Calculated properties

compound, case, method, remark, vertical offset Δz from the highest non-H atom of the pre-adsorption surface [angstrom]
Pt(111) (clean surface), "C atom (bonded to O and 2 C, and to Pt of the surface; C-O 1.36 Å, C-C 1.49 to 1.53 Å, C-surface Pt 2.11 Å) of intact adsorbed hexafluoroacetylacetone (enol), at a coverage of 0.94/nm²", r2SCAN+rVV10, -, 2.0
pristine bixbyite-type In2O3(111), "Cl atom (in Cl2HSi; bonded to Si; Cl-Si 2.02 Å) of reacted SiHCl3 (split into Cl2HSi (on O) and Cl (on In)), at a coverage of 0.56/nm²", r2SCAN+rVV10, other products may be lower, 2.6
bare β-Si3N4(0001), "O atom (bonded to C; O-C 1.14 Å; one of 2 alike) of intact adsorbed dicobalt hexacarbonyl tert-butylacetylene, coverage 0.67 per nm²", r2SCAN+rVV10, "the surface is metastable, as it has a lower form; partly dissociated, with a bond stretched by over 18%; at best metastable, as a reacted form is lower; a bond of the surface opens", 3.6
Ir(111) (clean surface), "Cl atom (bonded to W, and to Ir of the surface; Cl-W 2.78 Å, Cl-surface Ir 2.38 Å) of intact adsorbed WOCl4, at a coverage of 0.98/nm²", r2SCAN+rVV10, "partly dissociated, with a bond stretched by over 18%; at best metastable, as a reacted form is lower", 2.4
surface-hydroxylated m-ZrO2(-111) (4.5 OH_br/nm²), "Hf atom (bonded to 6 C and 2 Cl, and to 2 O of the surface) of intact adsorbed HfCp2Cl2, at a coverage of 0.75/nm²", r2SCAN+rVV10, "partly dissociated, with a bond stretched by over 18%; at best metastable, as a reacted form is lower; a bond of the surface opens", 1.6
Cu(111) (clean surface), "F atom (bonded to Nb; F-Nb 1.89 Å; one of 4 alike) of intact adsorbed NbF5, at a coverage of 1.14/nm²", r2SCAN+rVV10, -, 2.6
2×1-reconstructed Si(100) slab with both atoms of every dimer singly Cl-terminated, "O atom (in C4H12O4Ti; bonded to C and Ti; O-C 1.40 Å, O-Ti 1.77 Å) of reacted Ti(OMe)4 (turned into C4H12ClO4Ti (with Cl from the slab, on Si)), at a coverage of 0.85/nm²", r2SCAN+rVV10, other products may be lower, 2.2
bare GaN (10-10) substrate, "Cl atom (bonded to Si, and to Ga of the surface; Cl-Si 2.13 Å, Cl-surface Ga 2.53 Å; one of 2 alike) of intact adsorbed Si2Cl6, at a coverage of 1.01/nm²", r2SCAN+rVV10, "partly dissociated, with a bond stretched by over 18%; at best metastable, as a reacted form is lower", 2.3
bare TiN (100) substrate, "N atom (bonded to 2 C and Sn; N-C 1.44 Å, N-Sn 2.02 Å) of intact adsorbed Sn(NMe2)4, at a coverage of 0.86/nm²", r2SCAN+rVV10, "at best metastable, as a reacted form is lower", 5.7
hydroxylated hexagonal La2O3(0001) (10.0 OH/nm²), "Hf atom (in C7H12HfNO; bonded to O, N and 5 C, and to 3 O of the surface) of the adsorbed product of the step O-Hf(C5H5)(NMe2)2* + H2O → O-Hf(C5H5)(NMe2)(OH)* + HNMe2 (earlier: HfCp(NMe2)3 binds at O-H and loses NMe2 as HNMe2), at a coverage of 0.83/nm²", r2SCAN+rVV10, "one of several forms of this termination; the surface is metastable, as it has a lower form; the product may have lower forms", 1.0
bare β-Ga2O3 (010) surface, "F atom (in C4F5; bonded to C; F-C 1.39 Å; one of 4 alike) of reacted hexafluorobutadiene (split into F (on Ga) and C4F5 (on Ga and O)), at a coverage of 0.73/nm²", r2SCAN+rVV10, "the surface is metastable, as it has a lower form; other products may be lower", 2.4
bare anatase TiO2(101), "F atom (bonded to Ti of the surface; F-surface Ti 1.75 Å) of reacted XeF2 (split into Xe (with no bond to the surface) and 2 × F (on Ti)), coverage 0.86 per nm²", r2SCAN+rVV10, other products may be lower, 1.4
distorted cubic TaN(100) without adsorbates, "Cl atom (bonded to Si, and to Ta of the surface; Cl-Si 2.50 Å, Cl-surface Ta 2.52 Å; one of 3 alike) of intact adsorbed Si2Cl6, at a coverage of 0.65/nm²", r2SCAN+rVV10, "the thin slab distorts; the surface is metastable, as it has a lower form; partly dissociated, with a bond stretched by over 18%", 1.9
bare (10-10) facet of hexagonal wurtzite ZnO, "Cl atom (in Cl3Si; bonded to Si, and to Zn of the surface; Cl-Si 2.10 Å, Cl-surface Zn 2.56 Å) of the adsorbed product of the step Si2Cl6 → SiCl3* + SiCl3* (SiCl3 = trichlorosilyl), at a coverage of 0.75/nm²", r2SCAN+rVV10, the product may have lower forms, 2.0